[r²SCAN+rVV10] film of YNiSb (100) on Xe (100), lattice match 4: ideal work of separation = 0.347 J m-2, shortest interatomic distance across the interface = 2.98 Å, dipole-induced potential shift at the interface = 1.30 eV
[G₀W₀@r²SCAN (with r²SCAN's spin-orbit coupling added)] calcium tungsten oxide in I4_1/a, No. 88: calculated G0W0+SOC direct band gap = 6.53 eV, calculated ΔEg (direct minus fundamental, SOC-corrected G0W0) = 0.00 eV
[r²SCAN+rVV10] film of Sr2PdO3 (001) on BaSnO3 (110): ideal work of separation = 0.838 J m-2, shortest interatomic distance across the interface = 2.40 Å, dipole-induced potential shift at the interface = -1.72 eV
[r²SCAN+rVV10] Pm-3m YPd3(111) on R-3m Sb2Te3(0001) (remark: this method failed a lab check: work of separation): ideal work of separation = 1.37 J m-2
[r²SCAN+rVV10] film of W5Si3 (100) on SiC2N4 (100) (remark: this method failed a lab check: work of separation): ideal work of separation = 0.610 J m-2
[r²SCAN+rVV10] film of PtCoO2 (01-12) on tetragonal GeO2 (110): shortest interatomic distance across the interface = 2.00 Å, dipole-induced potential shift at the interface = -0.636 eV
[r²SCAN+rVV10] film of PtSi (100) on Ti3SiC2 (0001): ideal work of separation = 4.31 J m-2, shortest interatomic distance across the interface = 2.39 Å, ΔΦ (PtSi relative to Ti3SiC2) = 0.319 eV
[r²SCAN+rVV10 with HSE06 band edges] F-43m BeTe(110) on I4/mmm Sr2TiO4(001): valence band offset (BeTe relative to Sr2TiO4) = -0.257 eV, conduction band offset (BeTe relative to Sr2TiO4) = -1.41 eV
[HSE06 with r²SCAN's spin-orbit shift] W0.25Mo0.75Te2/WSe2 heterobilayer: calculated band gap Eg of WSe2 = 1.72 eV, calculated band gap Eg of W0.25Mo0.75Te2 = 1.33 eV
[DFT (r2SCAN)] B2 CaCd (321) surface: WF = 3.00 eV
[r²SCAN+rVV10] film of Rh (100) on NiSi (001): ideal work of separation = 5.07 J m-2, shortest interatomic distance across the interface = 2.24 Å, ΔΦ (Rh relative to NiSi) = 0.559 eV
[r²SCAN+rVV10] film of hexagonal Co (0001) on WC (11-20): ideal work of separation = 4.51 J m-2, shortest interatomic distance across the interface = 1.90 Å, ΔΦ (Co relative to WC) = 0.242 eV